Simulation summary

Within r²SCAN, BaPrTcN4 (barium praseodymium technetium nitride) (space group P21/m) is found to have a conduction-band density-of-states effective mass of 2.3 m_e, an effective density of states for electrons at room temperature of 8.5e+19 cm⁻³, an energy distance from the lowest conduction band to the next of 0.44 eV, a hole eff. mass of 2.9 m_e, a m*_DOS,h of 4.3 m_e and a valence band effective density of states Nv at room temperature of 2.3e+20 cm⁻³. Within r²SCAN, Pt3B2 (platinum boride) (space group R-3c) is found to have a V/N of 12 Å^3/atom. Within r²SCAN, Hf15SiO32 (space group P1) is found to have a number of electrons in occupied 5d states per Hf atom of 1.7, a centroid of the occupied Hf 5d PDOS (E_VBM = 0) of -3.46 eV, a number of electrons in occupied 3p states per Si atom of 0.9, a centroid of the occupied Si 3p PDOS (E_VBM = 0) of -4.52 eV, a number of electrons in occupied 2p states per O atom of 4.9 and a centroid of the occupied O 2p PDOS (E_VBM = 0) of -2.48 eV. Within r2SCAN+rVV10 shifted to the HSE06 gap, C14H18Cl2HgN2 (space group P-4b2) is found to have a real part of the refractive index at 589 nm with the electric field perpendicular to c of 1.85 and a c-axis refractive index at 589 nm of 1.66. Within r²SCAN, HfZr3 (space group Imm2) is found to have a DOS(EF) (with SOC) of 0.74 per eV per atom and a cohesive energy Ec including the spin-orbit interaction of 5.68 eV per atom. Within r²SCAN, Sr2MgIn3 intermetallic (space group Fmmm) is found to have a V/N of 30 Å^3/atom. Within r²SCAN, Ti2NiRu (space group P4/mmm) is found to have a Re εr at 633 nm wavelength of 12 and an Im(ε) at 633 nm of 17. Ca3Pd2Zn (space group Pnma) was studied in r²SCAN, where its V/N equals 24 Å^3/atom. Within r2SCAN+rVV10, Ca2Sn2Bi3 (space group C2/m) is found to have a B0 of 38 GPa. Within r²SCAN, merwinite (Ca3MgSi2O8) is found to have a number of electrons in occupied 3p states per Si atom of 0.9, a centroid of the occupied Si 3p PDOS (E_VBM = 0) of -3.59 eV, a number of electrons in occupied 2p states per O atom of 5.3 and a centroid of the occupied O 2p PDOS (E_VBM = 0) of -2.04 eV. Within r²SCAN, K3Tl2InO6 (potassium thallium indium oxide) (space group C2/m) is found to have an energy offset between the first and second valence bands of 0.00 eV. Ti6CN5 (space group C2/m) was studied in r²SCAN, where its Re εr at 633 nm wavelength equals -5.9 and its Im(ε) at 633 nm equals 2.9.